Computed values

compound, case, functional, remark, result
isolated neutral Nb–Mo diatomic system, "lowest-energy state found, with respect to the isolated atoms", scalar-relativistic Hartree-Fock, not checked against measurements, interaction energy (1.3 Å apart) 41.45 eV; interaction energy (1.4 Å apart) 25.17 eV; interaction energy (1.5 Å apart) 15.51 eV; interaction energy (1.6 Å apart) 9.926 eV; interaction energy (1.8 Å apart) 4.528 eV; interaction energy (2 Å apart) 2.408 eV
isolated neutral C–K diatomic system, "lowest-energy state found, with respect to the isolated atoms", scalar-relativistic CCSD(T), not checked against measurements, interaction energy (0.1 Å apart) 8560.4 eV; interaction energy (0.125 Å apart) 6026.1 eV; interaction energy (0.15 Å apart) 4466.6 eV; interaction energy (0.2 Å apart) 2684.8 eV; interaction energy (0.25 Å apart) 1715.6 eV; interaction energy (0.3 Å apart) 1142.5 eV
an isolated pair of neutral Li and Tl atoms, "lowest electronic state found, relative to the separate atoms", scalar-relativistic r2SCAN, "not checked against measurements; lacks spin-orbit coupling, which matters here", interaction energy (2.2 Å apart) -0.239 eV; interaction energy (2.4 Å apart) -0.598 eV
isolated neutral Ne–Sr diatomic system, "lowest-energy state found, with respect to the isolated atoms", scalar-relativistic Hartree-Fock, not checked against measurements, interaction energy (0.5 Å apart) 806.8 eV; interaction energy (0.6 Å apart) 472.4 eV; interaction energy (0.7 Å apart) 277.0 eV; interaction energy (0.8 Å apart) 167.1 eV; interaction energy (0.9 Å apart) 105.6 eV; interaction energy (1 Å apart) 70.09 eV
isolated neutral La–W diatomic system, "lowest-energy state found, with respect to the isolated atoms", scalar-relativistic PBE0, "not checked against measurements; lacks spin-orbit coupling, which matters here", interaction energy (1.8 Å apart) 3.463 eV; interaction energy (2 Å apart) -1.570 eV; interaction energy (2.2 Å apart) -2.878 eV
isolated neutral Rh–Hf diatomic system, "lowest-energy state found, with respect to the isolated atoms", scalar-relativistic ωB97M-V, "not checked against measurements; lacks spin-orbit coupling, which matters here", interaction energy (1.8 Å apart) -2.174 eV; interaction energy (2 Å apart) -4.002 eV
isolated neutral V–Te diatomic system, "lowest-energy state found, with respect to the isolated atoms", scalar-relativistic r2SCAN, not checked against measurements, interaction energy (0.3 Å apart) 7714.9 eV; interaction energy (0.35 Å apart) 5208.2 eV; interaction energy (0.4 Å apart) 3657.4 eV; interaction energy (0.45 Å apart) 2656.1 eV; interaction energy (0.5 Å apart) 1962.0 eV; interaction energy (0.6 Å apart) 1074.1 eV
isolated neutral Ti–Xe diatomic system, "lowest-energy state found, with respect to the isolated atoms", scalar-relativistic MP2, "not checked against measurements; less sure, as one determinant describes the pair poorly", interaction energy (2 Å apart) 5.417 eV
isolated neutral He–Si diatomic system, "lowest-energy state found, with respect to the isolated atoms", scalar-relativistic CCSD(T), not checked against measurements, interaction energy (2 Å apart) 0.280 eV; interaction energy (2.2 Å apart) 0.140 eV; interaction energy (2.4 Å apart) 0.063 eV; interaction energy (2.6 Å apart) 0.023 eV
isolated neutral Sn–Re diatomic system, "lowest-energy state found, with respect to the isolated atoms", scalar-relativistic LDA, not checked against measurements, interaction energy (0.4 Å apart) 8217.8 eV; interaction energy (0.45 Å apart) 5678.6 eV; interaction energy (0.5 Å apart) 4048.3 eV; interaction energy (0.6 Å apart) 2208.2 eV; interaction energy (0.7 Å apart) 1261.9 eV; interaction energy (0.8 Å apart) 739.5 eV
an isolated pair of neutral Mn and Os atoms, "lowest electronic state found, relative to the separate atoms", scalar-relativistic ωB97M-V, not checked against measurements, interaction energy (0.3 Å apart) 10438.0 eV; interaction energy (0.35 Å apart) 6929.2 eV; interaction energy (0.4 Å apart) 4695.8 eV; interaction energy (0.45 Å apart) 3275.8 eV; interaction energy (0.5 Å apart) 2351.0 eV; interaction energy (0.6 Å apart) 1274.2 eV
isolated neutral Ar–Rb diatomic system, "lowest-energy state found, with respect to the isolated atoms", scalar-relativistic Hartree-Fock, not checked against measurements, interaction energy (0.2 Å apart) 12091.3 eV; interaction energy (0.25 Å apart) 7397.4 eV; interaction energy (0.3 Å apart) 4833.8 eV; interaction energy (0.35 Å apart) 3351.1 eV; interaction energy (0.4 Å apart) 2426.7 eV; interaction energy (0.45 Å apart) 1751.1 eV
isolated neutral Fe–Ge diatomic system, "lowest-energy state found, with respect to the isolated atoms", scalar-relativistic ωB97M-V, not checked against measurements, interaction energy (0.6 Å apart) 713.8 eV; interaction energy (0.7 Å apart) 427.1 eV; interaction energy (0.8 Å apart) 260.7 eV; interaction energy (0.9 Å apart) 159.2 eV; interaction energy (1 Å apart) 97.91 eV; interaction energy (1.1 Å apart) 60.62 eV
isolated neutral Zn–Sr diatomic system, "lowest-energy state found, with respect to the isolated atoms", scalar-relativistic CCSD(T), not checked against measurements, interaction energy (0.9 Å apart) 200.2 eV; interaction energy (1 Å apart) 128.1 eV; interaction energy (1.1 Å apart) 84.51 eV; interaction energy (1.2 Å apart) 56.91 eV; interaction energy (1.8 Å apart) 8.580 eV; interaction energy (2 Å apart) 5.247 eV
isolated neutral S–Se diatomic system, "lowest-energy state found, with respect to the isolated atoms", scalar-relativistic LDA, not checked against measurements, interaction energy (0.5 Å apart) 1079.8 eV; interaction energy (0.6 Å apart) 595.9 eV; interaction energy (0.7 Å apart) 348.8 eV; interaction energy (0.8 Å apart) 218.1 eV; interaction energy (0.9 Å apart) 142.0 eV; interaction energy (1 Å apart) 93.08 eV
isolated neutral V–Cs diatomic system, "lowest-energy state found, with respect to the isolated atoms", scalar-relativistic Hartree-Fock, not checked against measurements, interaction energy (0.7 Å apart) 659.8 eV; interaction energy (0.8 Å apart) 421.7 eV; interaction energy (0.9 Å apart) 281.4 eV; interaction energy (1 Å apart) 188.6 eV; interaction energy (1.1 Å apart) 126.1 eV; interaction energy (1.2 Å apart) 86.11 eV
isolated neutral Ga–Ge diatomic system, "lowest-energy state found, with respect to the isolated atoms", scalar-relativistic LDA, not checked against measurements, interaction energy (0.25 Å apart) 10088.7 eV; interaction energy (0.3 Å apart) 6654.4 eV; interaction energy (0.35 Å apart) 4392.9 eV; interaction energy (0.4 Å apart) 2997.7 eV; interaction energy (0.45 Å apart) 2132.5 eV; interaction energy (0.5 Å apart) 1557.1 eV
isolated neutral Li–Pd diatomic system, "lowest-energy state found, with respect to the isolated atoms", scalar-relativistic ωB97M-V, not checked against measurements, interaction energy (1.4 Å apart) 2.980 eV; interaction energy (1.5 Å apart) 1.515 eV; interaction energy (1.6 Å apart) 0.523 eV; interaction energy (1.8 Å apart) -0.615 eV
isolated neutral Ne–Ga diatomic system, "lowest-energy state found, with respect to the isolated atoms", scalar-relativistic r2SCAN, not checked against measurements, interaction energy (2.8 Å apart) 0.027 eV
isolated neutral Cu–Cd diatomic system, "lowest-energy state found, with respect to the isolated atoms", scalar-relativistic Hartree-Fock, not checked against measurements, interaction energy (2.2 Å apart) 1.019 eV; interaction energy (2.4 Å apart) 0.482 eV
an isolated pair of neutral Lu and Os atoms, "lowest electronic state found, relative to the separate atoms", scalar-relativistic MP2, "not checked against measurements; lacks spin-orbit coupling, which matters here", interaction energy (1.1 Å apart) 152.3 eV; interaction energy (1.2 Å apart) 89.83 eV; interaction energy (1.3 Å apart) 51.96 eV; interaction energy (1.4 Å apart) 28.76 eV
isolated neutral H–Bi diatomic system, "lowest-energy state found, with respect to the isolated atoms", scalar-relativistic CCSD(T), "not checked against measurements; lacks spin-orbit coupling, which matters here", interaction energy (0.5 Å apart) 151.4 eV; interaction energy (0.6 Å apart) 87.08 eV; interaction energy (0.7 Å apart) 52.52 eV; interaction energy (0.8 Å apart) 32.32 eV; interaction energy (0.9 Å apart) 19.73 eV; interaction energy (1 Å apart) 11.61 eV
isolated neutral V–Pt diatomic system, "lowest-energy state found, with respect to the isolated atoms", scalar-relativistic r2SCAN, "not checked against measurements; r2SCAN's free V atom has a configuration that isn't the lowest in CCSD(T); lacks spin-orbit coupling, which matters here", interaction energy (1.6 Å apart) 2.605 eV; interaction energy (1.8 Å apart) -2.293 eV; interaction energy (2 Å apart) -3.845 eV
isolated neutral Zr–Hg diatomic system, "lowest-energy state found, with respect to the isolated atoms", scalar-relativistic LDA, not checked against measurements, interaction energy (1.4 Å apart) 47.72 eV; interaction energy (1.5 Å apart) 31.84 eV; interaction energy (1.6 Å apart) 21.20 eV; interaction energy (1.8 Å apart) 9.096 eV; interaction energy (2 Å apart) 3.412 eV; interaction energy (2.2 Å apart) 0.767 eV
isolated neutral H–F diatomic system, "lowest-energy state found, with respect to the isolated atoms", scalar-relativistic ωB97M-V, not checked against measurements, interaction energy (0.25 Å apart) 150.3 eV; interaction energy (0.3 Å apart) 95.07 eV; interaction energy (0.35 Å apart) 60.27 eV; interaction energy (0.4 Å apart) 37.71 eV; interaction energy (0.45 Å apart) 22.80 eV; interaction energy (0.5 Å apart) 12.83 eV
isolated neutral Mg–Sb diatomic system, "lowest-energy state found, with respect to the isolated atoms", scalar-relativistic LDA, not checked against measurements, interaction energy (0.2 Å apart) 10842.4 eV; interaction energy (0.25 Å apart) 6675.5 eV; interaction energy (0.3 Å apart) 4430.8 eV; interaction energy (0.35 Å apart) 3089.5 eV; interaction energy (0.45 Å apart) 1576.9 eV; interaction energy (0.5 Å apart) 1161.2 eV
isolated neutral Se–Tl diatomic system, "lowest-energy state found, with respect to the isolated atoms", scalar-relativistic MP2, not checked against measurements, interaction energy (0.5 Å apart) 3286.0 eV; interaction energy (0.6 Å apart) 1752.0 eV; interaction energy (0.7 Å apart) 1013.8 eV; interaction energy (0.8 Å apart) 614.5 eV; interaction energy (0.9 Å apart) 377.7 eV; interaction energy (1 Å apart) 234.1 eV
isolated neutral Ar–Tl diatomic system, "lowest-energy state found, with respect to the isolated atoms", scalar-relativistic r2SCAN, "not checked against measurements; lacks spin-orbit coupling, which matters here", interaction energy (2.8 Å apart) 0.206 eV; interaction energy (3 Å apart) 0.065 eV; interaction energy (3.25 Å apart) -0.006 eV
isolated neutral Ag–Bi diatomic system, "lowest-energy state found, with respect to the isolated atoms", scalar-relativistic MP2, "not checked against measurements; lacks spin-orbit coupling, which matters here", interaction energy (1.2 Å apart) 141.7 eV; interaction energy (1.3 Å apart) 91.63 eV; interaction energy (1.4 Å apart) 58.83 eV; interaction energy (1.5 Å apart) 37.38 eV; interaction energy (1.6 Å apart) 23.48 eV; interaction energy (1.8 Å apart) 8.548 eV
isolated neutral Xe–Hf diatomic system, "lowest-energy state found, with respect to the isolated atoms", scalar-relativistic LDA, "not checked against measurements; lacks spin-orbit coupling, which matters here", interaction energy (1.2 Å apart) 134.1 eV; interaction energy (1.3 Å apart) 92.36 eV; interaction energy (1.4 Å apart) 63.71 eV; interaction energy (1.5 Å apart) 43.71 eV; interaction energy (1.6 Å apart) 30.16 eV; interaction energy (1.8 Å apart) 14.42 eV
isolated neutral N–Ca diatomic system, "lowest-energy state found, with respect to the isolated atoms", scalar-relativistic r2SCAN, not checked against measurements, interaction energy (0.35 Å apart) 920.9 eV; interaction energy (0.4 Å apart) 667.7 eV; interaction energy (0.45 Å apart) 500.8 eV; interaction energy (0.6 Å apart) 219.6 eV; interaction energy (0.7 Å apart) 122.9 eV; interaction energy (0.8 Å apart) 68.89 eV
an isolated pair of neutral K and Tl atoms, "lowest electronic state found, relative to the separate atoms", scalar-relativistic CCSD(T), "not checked against measurements; lacks spin-orbit coupling, which matters here", interaction energy (2.8 Å apart) 0.096 eV; interaction energy (3 Å apart) -0.201 eV